DFT results

- amorphous InGaZnO4 of low density (4.75 g/cm³), O atom (bonded to 2 In and 1 Ga at 1.85 to 2.14 Å), defect-free, quenched sample 5: r2SCAN meta-GGA (remark: such values missed their lab check; a learned potential made the glass) ¹⁷O quadrupole coupling C_Q (eQV_zz/h) 3.28 MHz, electric-field-gradient (EFG) asymmetry η 0.54